* H-covered Si(001)-2×1, strained by +3.0% in its plane, neutral Ge atom on Si's site, in-plane supercell area 2.51 nm²: RPBE//r2SCAN+rVV10 (remark: r2SCAN+rVV10 missed its lab check) E_seg(9→6), negative = favourable 0.00 eV
* Br-terminated Si(001)-(2×1), neutral As atom on Si's site, in-plane supercell area 2.36 nm²: HSE06-D3(BJ)//r2SCAN+rVV10 (remark: r2SCAN+rVV10 missed its lab check; its electronic state is in doubt) E_seg(9→6), negative = favourable 0.02 eV, segregation energy from the ninth atomic layer to the top atomic layer, with that site's Br gone to the gas as ½ Br2 (negative if favourable) 0.42 eV
* H-terminated Si(001)-(2×1), neutral Sn atom on Si's site, A_cell = 2.36 nm²: rev-vdW-DF2//r2SCAN+rVV10 (remark: r2SCAN+rVV10 missed its lab check) segregation energy from the ninth atomic layer to the sixth atomic layer (negative if favourable) -0.02 eV
* Cl-terminated Si(001)-(2×1), neutral Sb atom on Si's site, in-plane supercell area 2.36 nm²: rev-vdW-DF2//r2SCAN+rVV10 (remark: r2SCAN+rVV10 missed its lab check) E_seg(9→6), negative = favourable 0.00 eV, segregation energy from the ninth atomic layer to the top atomic layer, with that site's Cl gone to the gas as ½ Cl2 (negative if favourable) 0.33 eV